Computed values

- nitrogen substituting for oxygen in amorphous indium gallium oxide with In:Ga = 3:1, at an O site with original bond lengths of 1.93 and 1.93 Å (Ga–O) and 2.13 Å (In–O): HSE (remark: a learned potential made the glass; not checked against measurements, and a related check on crystals missed; a single hole may be bound too weakly; one site in one model) effective correlation energy U -0.56 eV
- elementary step BHBr* + * → BBr* + H* on W(110): r²SCAN+rVV10//rev-vdW-DF2 (remark: not checked against measurements) reaction energy (each species adsorbed separately) -0.19 eV
- SiO$_{2}$-capped Si$_{0.75}$Ge$_{0.25}$(001) pseudomorphically strained to silicon, Si atom (bonded to 1 O at 1.67 Å and 2 Si at 2.39 to 2.40 Å; 1.4 Å from the defect's centre; 0.6 Å into the Si0.75Ge0.25 from the interface) at an O vacancy (charge 0; 0.2 Å into the Si0.75Ge0.25 from the interface) in a stack: HSE06 ΔSCF (remark: atoms' shifts narrowly missed their lab check; one small model of the interface; the alloy is an ordered stand-in; the frozen core made Si's shifts 12% too large in test molecules) core-level Si 2p binding-energy shift (relative to the same atom without the defect) -0.67 eV
- O vacancy near the interface of HfO$_{2}$/SiO$_{2}$ on the Si(110) substrate, 1.9 Å into the amorphous SiO2 from interface 1, the upper (110) face of Si against SiO2, total charge 0, reaction: Si-Si + H2 → Si-H + H-Si: RPBE (remark: one path at one site in one model; not checked against measurements) forward barrier 1.86 eV, reverse barrier 2.28 eV, reaction energy (final less initial state) -0.41 eV
- gaseous Co2(CO)8, name: dicobalt octacarbonyl: B2GP-PLYP-D3(BJ)//ωB97X-D3(BJ) (remark: not checked against measurements; the double hybrid and the other functionals disagree) adiabatic ionization energy (the cation is rearranged) 10.32 eV, adiabatic electron affinity (the anion is rearranged) 0.06 eV
- reaction Ti(NH2)(Cp)* → TiCp(NH)* + H* on N/Ti-terminated TiN(100): RPBE//rev-vdW-DF2 activation barrier from the adsorbed reactant 1.08 eV
- isolated slab with 8 metal-atom layers built from bulk ferroelectric Pca21 HfO$_{2}$ in the (101) orientation, polarization along c, 1 F⁻ adsorbed on the positive surface and 1 H⁺ on the negative surface per 36 Å² cell: one-shot HSE06 on r²SCAN+rVV10 orbitals and geometries (remark: this method missed its lab check; sensitive to the arrangement of H; the k-mesh can miss a band edge) ionisation energy (from the bulk band edge, polarization's positive face) 7.80 eV, ionisation energy (from the bulk band edge, polarization's negative face) 6.92 eV
- Ru_Ta substitutional defect in amorphous Ta$_{40}$W$_{35}$Si$_{25}$, mean of the per-site values: r²SCAN (remark: a learned potential made the glass) Bader charge of Ru -0.77 e, Bader volume of Ru 17.1 Å³, magnetic moment of Ru 0.0 μB, distance from Ru to its nearest atom 2.44 Å